formula; space group; method; result
La3Pt4Zn4; Immm; r2SCAN meta-GGA; "rms displacement at 298 K (La, a) 0.098 Å; rms displacement at 298 K (La, b) 0.108 Å; rms displacement at 298 K (La, c) 0.098 Å; rms displacement at 298 K (Pt, a) 0.097 Å; rms displacement at 298 K (Pt, b) 0.112 Å; rms displacement at 298 K (Pt, c) 0.095 Å"
BaSm2NiO5; #71; r²SCAN+U; "rms displacement at 298 K (Ba, a) 0.128 Å; rms displacement at 298 K (Ba, b) 0.091 Å; rms displacement at 298 K (Ba, c) 0.087 Å; rms displacement at 298 K (Sm, a) 0.064 Å; rms displacement at 298 K (Sm, b) 0.062 Å; rms displacement at 298 K (Sm, c) 0.059 Å"
Cu4PtO5; #10; r2SCAN meta-GGA; "rms displacement at 298 K (Cu, a) 0.083 Å; rms displacement at 298 K (Cu, b) 0.068 Å; rms displacement at 298 K (Cu, c) 0.083 Å; rms displacement at 298 K (Pt, a) 0.069 Å; rms displacement at 298 K (Pt, b) 0.062 Å; rms displacement at 298 K (Pt, c) 0.070 Å"
SrMn(SO4)2; #148; r²SCAN+U; "rms displacement at 298 K (O, c) 0.115 Å; rms displacement at 298 K (O, perpendicular to c) 0.104 Å"
Zr2Pt2GaBi; #122; r2SCAN meta-GGA; "rms displacement at 298 K (Bi, c) 0.069 Å; rms displacement at 298 K (Bi, perpendicular to c) 0.067 Å"
Sc2AlVO6; R3; r²SCAN+U; "rms displacement at 298 K (O, c) 0.076 Å; rms displacement at 298 K (O, perpendicular to c) 0.070 Å"
Mg3BeAl8O16; #186; r2SCAN meta-GGA; "rms displacement at 298 K (Mg, c) 0.064 Å; rms displacement at 298 K (Mg, perpendicular to c) 0.063 Å; rms displacement at 298 K (Be, c) 0.060 Å; rms displacement at 298 K (Be, perpendicular to c) 0.071 Å; rms displacement at 298 K (Al, c) 0.057 Å; rms displacement at 298 K (Al, perpendicular to c) 0.056 Å"
Mg30ZnFeO32; #123; r²SCAN+U; "rms displacement at 298 K (O, c) 0.063 Å; rms displacement at 298 K (O, perpendicular to c) 0.063 Å"
lithium nitridotungstate (Li6WN4); #137; r2SCAN meta-GGA; "rms displacement at 298 K (Li, c) 0.100 Å; rms displacement at 298 K (Li, perpendicular to c) 0.099 Å; rms displacement at 298 K (W, c) 0.056 Å; rms displacement at 298 K (W, perpendicular to c) 0.053 Å; rms displacement at 298 K (N, c) 0.076 Å; rms displacement at 298 K (N, perpendicular to c) 0.074 Å"
BaSi(BO3)2; #148; r2SCAN meta-GGA; "rms displacement at 298 K (Ba, c) 0.083 Å; rms displacement at 298 K (Ba, perpendicular to c) 0.086 Å; rms displacement at 298 K (Si, c) 0.080 Å; rms displacement at 298 K (Si, perpendicular to c) 0.056 Å; rms displacement at 298 K (B, c) 0.079 Å; rms displacement at 298 K (B, perpendicular to c) 0.063 Å"
NdSF; P4/nmm; r2SCAN meta-GGA; "rms displacement at 298 K (Nd, c) 0.075 Å; rms displacement at 298 K (Nd, perpendicular to c) 0.068 Å; rms displacement at 298 K (S, c) 0.080 Å; rms displacement at 298 K (S, perpendicular to c) 0.076 Å; rms displacement at 298 K (F, c) 0.086 Å; rms displacement at 298 K (F, perpendicular to c) 0.092 Å"
AIS (AgInS2); #166; r2SCAN meta-GGA; "rms displacement at 298 K (Ag, c) 0.119 Å; rms displacement at 298 K (Ag, perpendicular to c) 0.161 Å; rms displacement at 298 K (In, c) 0.113 Å; rms displacement at 298 K (In, perpendicular to c) 0.092 Å; rms displacement at 298 K (S, c) 0.106 Å; rms displacement at 298 K (S, perpendicular to c) 0.106 Å"
ordered BaAgSb0.5P0.5; #187; r²SCAN+rVV10; "rms displacement at 298 K (P, c) 0.124 Å; rms displacement at 298 K (P, perpendicular to c) 0.092 Å"
double perovskite Sr2NdTaO6; -; r2SCAN meta-GGA; "rms displacement at 298 K (Sr, a) 0.090 Å; rms displacement at 298 K (Sr, b) 0.088 Å; rms displacement at 298 K (Sr, c) 0.091 Å; rms displacement at 298 K (Nd, a) 0.071 Å; rms displacement at 298 K (Nd, b) 0.068 Å; rms displacement at 298 K (Nd, c) 0.073 Å"
BaCo4InO7; #1; r²SCAN+U; "rms displacement at 298 K (Ba, a) 0.116 Å; rms displacement at 298 K (Ba, b) 0.111 Å; rms displacement at 298 K (Ba, c) 0.129 Å; rms displacement at 298 K (Co, a) 0.087 Å; rms displacement at 298 K (Co, b) 0.087 Å; rms displacement at 298 K (Co, c) 0.090 Å"
Sr6MnIn(BO3)6; #2; r²SCAN+U; "rms displacement at 298 K (In, a) 0.070 Å; rms displacement at 298 K (In, b) 0.070 Å; rms displacement at 298 K (In, c) 0.070 Å; rms displacement at 298 K (B, a) 0.077 Å; rms displacement at 298 K (B, b) 0.076 Å; rms displacement at 298 K (B, c) 0.077 Å"